Computed values

* Na2CeF6 in P321: DFT (r2SCAN) E_form -3.60 eV per atom
* K3Ca2OsO6 in C2/m: DFT (r2SCAN) avg. spin mag. moment per Os (own + induced) 3 Bohr magnetons
* Sr2Pd6AuSb in C2/m: DFT (r2SCAN) 450 nm reflectance 52 %, 550 nm reflectance 56 %, 633 nm reflectance 56 %, 650 nm reflectance 56 %
* YPdAl11 in C2/m: DFT (r2SCAN) smallest aluminum–aluminum separation d_min 2.59 Å, first-neighbor distance r(Pd–Al) 2.59 Å, first-neighbor distance r(Y–Al) 3.27 Å